Computed values

HSE06 hybrid DFT run on Ni4ZrTi2Si4 (space group Immm) finished: calculated electronic band gap = 0.00 eV
HSE06 hybrid DFT run on CsCNSe (space group Pnma), (100) surface, 12.1 Å film finished: IP = 5.99 eV
r2SCAN meta-GGA run on Sr2Pd, (001) film, about 10 Å thick finished: vacuum work function = 2.37 eV
v2-sregTM run on GaCrTa6 (space group Pm-3) finished: magnetic moment = 0.12 μB per atom
HSE06 hybrid DFT run on (010)-oriented Al2AuTi3 surface (space group Cmmm), 17.6 Å slab finished: calculated electronic band gap = 0.00 eV
r2SCAN meta-GGA run on ordered Mg0.5Zn2.5BN3 (space group I4/mmm) finished: average volume per atom = 10.4 Å^3/atom
PET-OMAD-S (machine-learned potential) run on ScTe2 (space group Immm) finished: lowest Γ-point phonon frequency excluding acoustic modes (imaginary reported as negative) = 67.67 cm-1
GGA-PBEsol run on Ge6Si5C (space group Cm) finished: ΔHf = 0.21 eV atom⁻¹
HSE06 hybrid DFT run on InSnCrF6 (space group P3) finished: maximum site-projected spin moment = 2.873 μ_B
r2SCAN meta-GGA run on Sn2Ag8Mg (space group C2/m) finished: average volume per atom = 18.6 Å^3/atom
SOGGA run on (010)-oriented ordered In0.8Ga0.2As0.6Sb0.4 surface (space group Cm), 8.7 Å slab finished: IP = 4.70 eV
HSE06 hybrid DFT run on monoclinic barium bismuthate (space group C2/m), Mn_Bi (site 1 of 2), 1/6 substitution (remark: doubtful: it includes the strain energy of another functional's geometry) finished: ΔE_sub = -1.30 eV
r2SCAN meta-GGA run on (100)-oriented D022 Ni3W surface, 7.1 Å slab finished: vacuum work function = 4.98 eV
r2SCAN+D3(BJ) run on Ga5InMg6 (space group C2/m) (remark: doubtful: it includes the strain energy of another functional's geometry) finished: ΔHf = -0.13 eV atom⁻¹
r2SCAN+D3(BJ) run on Pt2TaS3Se3 (space group P3m1), V_S^× (site 2 of 3), periodic cell with 36 atoms finished: near-Fermi-level density of states (DOS, window half-width ≈ 0.4 eV) = 0.323 states/eV per atom
HSE06 hybrid DFT run on (101)-oriented GaPt3 surface (space group I4/mcm), 11.2 Å slab (remark: doubtful: it includes the strain energy of another functional's geometry) finished: γ_surf = 1.65 J/m^2
LAK run on InTaO4 (space group Pnc2) finished: calculated widest band gap in the vicinity of the Fermi level = 4.290 eV, calculated energy gap between occupied and unoccupied states = 4.290 eV
DFT-LDA run on (100)-oriented ordered SnSi1.5Ge1.5C surface (space group I-4m2), 7.5 Å slab (remark: doubtful: the cells may differ in a second way, such as a distortion that only some of them made, so their differences needn't come from the stated change) finished: γ_surf = 1.21 J/m^2
r2SCAN meta-GGA run on Ti2CrIr2CoGa2 (space group P-4m2), Cu substituting for Cr, 1 in 4 (remark: doubtful) finished: net magnetic moment of the simulation cell (spin only) = 14.07 μ_B
DFT-LDA run on Al2Ni, slab cut parallel to the (100) plane, ~13 Å slab cut parallel to the {111} planes of the cubic parent structure finished: calculated electronic band gap = 0.00 eV
r2SCAN meta-GGA run on Ta3Nb2CrC6 (space group P3m1), neutral Ta-on-Nb antisite (site 2 of 2), 48-atom cell finished: near-Fermi-level density of states (DOS, window half-width ≈ 0.4 eV) = 0.306 states/eV per atom, DOS spin polarization near EF = -2.65 %, net magnetic moment of the simulation cell (spin only) = 8.885 μ_B, maximum site-projected spin moment = 2.287 μ_B
r2SCAN meta-GGA run on HgMnCd2Te4 (space group Pmm2), Fe_Mn, 1/4 substitution finished: ΔE_sub = 1.36 eV
HSE06 hybrid DFT run on HfMgN2 (space group R-3m) finished: calculated electronic band gap = 2.27 eV
optB86b-vdW run on RhCaSi (space group P4/nmm), Ni_Si, 1/8 substitution (remark: doubtful: it includes the strain energy of another functional's geometry) finished: ΔE_sub = 1.77 eV
GGA-PBEsol run on (100)-oriented marcasite-type ruthenium dinitride surface, 4.1 Å slab finished: vacuum work function = 4.84 eV
HSE06 hybrid DFT run on Pb2FeLiO6, slab cut parallel to the (010) plane, ≈8-Å-thick layer with the outermost Pb substituted by Sn, indices in the ordered crystal's lattice basis finished: maximum site-projected spin moment = 4.076 μ_B
HISS run on Bi4As3 (space group R-3m), V_Bi^× (6-fold site), periodic cell with 28 atoms finished: near-Fermi-level density of states (DOS, window half-width ≈ 0.4 eV) = 0.433 states/eV per atom
GGA-PBEsol run on (010)-oriented Al7Ga2W2 surface (space group C2/m), 12.2 Å slab finished: near-Fermi-level density of states (DOS, window half-width ≈ 0.2 eV) = 0.521 states/eV per atom
vdW-DF3-opt2 run on (001)-oriented ZnCu6Pt5 surface (space group Immm), 5.7 Å slab finished: near-Fermi-level density of states (DOS, window half-width ≈ 0.2 eV) = 0.580 states/eV per atom
r2SCAN meta-GGA run on (100)-oriented CuCo2Zr2 surface (space group P4/mbm), 13.2 Å slab finished: average nearest-neighbor distance = 2.521 angstrom, film thickness measured between the outermost atomic centers = 12.22 angstrom, shortest interatomic contact = 2.463 angstrom
GGA-PBEsol run on GaZr6Sb2 (space group P-62m) finished: bulk modulus B = 122 GPa
r2SCAN meta-GGA run on Co16Ir4Al3Ti (space group P-43m) (remark: doubtful) finished: 589 nm reflectivity = 59.95 %, refractive index n (λ = 589 nm) = 3.262, optical constant k at λ = 589 nm = 3.797, refractive index n (λ = 193 nm) = 1.366, optical constant k at λ = 193 nm = 1.662